DFT results

- BaLaH5 (C2/c): mTASK computed smallest direct gap 5.056 eV
- MgHgS2 (R3m): GW (G0W0@r²SCAN) computed smallest direct gap 1.803 eV
- NaAl₂S₃I (Cm), -1.5% biaxial strain in the (001) plane: HSE06 hybrid DFT computed smallest direct gap 3.523 eV
- Ga₂GeTe (I-42d), +2% biaxial strain in the (001) plane: CAM-B3LYP computed smallest direct gap 2.857 eV, energy relative to the unstrained cell 6.331 meV/atom, mean in-plane stress, positive in tension 1.849 GPa
- In₅GaAs₆ (P31m): r²SCANh computed smallest direct gap 0.582 eV
- In₆WO₁₂ (R-3), -1.5% biaxial strain in the (0001) plane: HSE06 hybrid DFT computed smallest direct gap 3.788 eV
- SrCaYAgSe₄ (P2/m), +1.6% biaxial strain in the (001) plane, other dimensions held: HSE06 hybrid DFT computed smallest direct gap 2.321 eV
- Cd₂AsI (I-42d), at 1 GPa: HSE06 hybrid DFT computed smallest direct gap 1.515 eV
- CoI₃ (R-3), at 3 GPa: r²SCAN+rVV10 computed smallest direct gap 0.999 eV
- ordered BeS₀.₅Te₀.₅ (I-42d), +3.6% biaxial strain in the (001) plane, other dimensions held: HSE06 hybrid DFT computed smallest direct gap 2.888 eV
- Ag₂AlGaS₄ (I-4): HSE06 hybrid DFT computed smallest direct gap 2.732 eV
- BeZn₄SeTe₄ (Imm2), -1.5% biaxial strain in the (001) plane: WC computed smallest direct gap 1.279 eV
- wurtzite-stannite Cu₂ZnSiS₄, +2.25% uniaxial strain along [001]: HSE06 hybrid DFT computed smallest direct gap 2.658 eV; vs experiment: unstrained Cu2ZnSiS4 (wurtz-stannite, Pmn21): smallest direct gap 3.48 eV (single crystal, E parallel to c, extrapolated to 0 K, piezoreflectance)
- ScSbTi₄O₁₁ (Cm): DFT (PBEsol) computed smallest direct gap 1.916 eV
- Mg2ZrO4 (C2/m): RS-DDH computed smallest direct gap 6.631 eV
- MgCdS2 (P4/mmm): DFT (PBEsol) (remark: doubtful: the gap is so narrow that the bands may be crossed or inverted) computed smallest direct gap 1.426 eV